Calculated properties

Crystal	Symmetry	System	Method	Remark	Surface energy σ [J/m²]
LaPt₄CuGa₂(11-20) surface	No. 166	6.4 Å slab	r2SCAN+SOC	doubtful: it includes the strain energy of another functional's geometry	1.4
CaZnSn(110) surface	No. 216	11.7 Å slab	DFT-r2SCAN	-	0.9
BaCrS₂(100) surface	No. 129	11.4 Å slab	DFT-PBEsol	-	0.7
Ag₂SnSTe₂(100) surface	No. 36	13.2 Å slab	DFT-r2SCAN	-	0.1
ZnInPS(11-20) surface	No. 160	12.0 Å slab	DFT-HSE06	-	0.5
Zr4SiC2P	P-6m2	(11-20) surface, 5.0 Å film	DFT-PBEsol	-	2.3
Mn₃Ge(10-11) surface	No. 194	9.0 Å slab	PET-OMat-S (machine-learned potential)	-	1.9
La₄AgIn(110) surface	No. 123	8.3 Å slab	DFT-r2SCAN	-	0.7
Ti₂SnO₆(10-11) surface	No. 162	12.4 Å slab	DFT-HSE06	-	0.8
Cu3Si2	R-3m	(0001) surface, 9.8 Å film	N12	doubtful: it includes the strain energy of another functional's geometry	1.7
TaIrAl(10-10) surface	No. 189	19.3 Å slab	DFT-PBEsol	-	2.8
CaCuBi(10-10) surface	No. 189	12.4 Å slab	HISS	doubtful: it includes the strain energy of another functional's geometry	0.7